{"compound": "lead metastannate (PbSnO3)", "space_group": "C2/m", "system": "(100) slab, 6.3 Å film", "method": "DFT (PBEsol)", "fraction of incident light absorbed by the unsupported film at 589 nm [%]": 0.000, "fraction of incident light absorbed by the unsupported film at 193 nm [%]": 8.870}
{"compound": "pyrite-type SiN2", "system": "(001) slab, 11.1 Å film", "method": "rSCAN", "fraction of incident light absorbed by the unsupported film at 589 nm [%]": 0.000, "fraction of incident light absorbed by the unsupported film at 193 nm [%]": 9.182}
{"compound": "HgPH3", "space_group": "P21/m", "system": "two-dimensional structure, 3 layers", "method": "TASK", "fraction of incident light absorbed by the unsupported film at 589 nm [%]": 0.000, "fraction of incident light absorbed by the unsupported film at 193 nm [%]": 14.86}
{"compound": "Ga3NP2", "space_group": "I-4m2", "system": "(100) slab, 7.3 Å film", "method": "hybrid DFT (HSE06)", "fraction of incident light absorbed by the unsupported film at 589 nm [%]": 1.063, "fraction of incident light absorbed by the unsupported film at 193 nm [%]": 22.36}
{"compound": "Ta2Nb", "space_group": "P-3m1", "system": "(10-10) slab, 4.0 Å film", "method": "DFT (PBEsol)", "fraction of incident light absorbed by the unsupported film at 589 nm [%]": 15.35, "fraction of incident light absorbed by the unsupported film at 193 nm [%]": 6.046}
{"compound": "ScAgSn", "space_group": "P-6m2", "system": "(11-20) surface, 11.7 Å film", "method": "DFT (r2SCAN)", "fraction of incident light absorbed by the unsupported film at 589 nm [%]": 19.92, "fraction of incident light absorbed by the unsupported film at 193 nm [%]": 13.20}
{"compound": "gallium(III) nitride (GaN)", "system": "(110)-cut slab, about 8 Å thick, with Sc for the outermost Ga", "method": "hybrid DFT (HSE06)", "fraction of incident light absorbed by the unsupported film at 589 nm [%]": 0.395, "fraction of incident light absorbed by the unsupported film at 193 nm [%]": 17.28}
{"compound": "rock-salt potassium bromide", "space_group": "Fm-3m", "system": "(001) slab, 13.1 Å film", "method": "mTASK", "remark": "doubtful", "fraction of incident light absorbed by the unsupported film at 589 nm [%]": 0.000, "fraction of incident light absorbed by the unsupported film at 193 nm [%]": 0.004}
{"compound": "platinum(IV) sulfide (PtS2)", "space_group": "P63mc", "system": "two-dimensional structure, 2 layers", "method": "sX-LDA", "fraction of incident light absorbed by the unsupported film at 589 nm [%]": 9.207, "fraction of incident light absorbed by the unsupported film at 193 nm [%]": 7.190}
{"compound": "CaPS3", "space_group": "C2/m", "system": "two-dimensional structure, 2 layers", "method": "rev-vdW-DF2", "fraction of incident light absorbed by the unsupported film at 589 nm [%]": 0.000, "fraction of incident light absorbed by the unsupported film at 193 nm [%]": 21.96}
{"compound": "NbO2I", "space_group": "Pnma", "system": "two-dimensional structure, 1 layer", "method": "HSE06+D3(BJ)", "fraction of incident light absorbed by the unsupported film at 589 nm [%]": 1.446, "fraction of incident light absorbed by the unsupported film at 193 nm [%]": 16.67}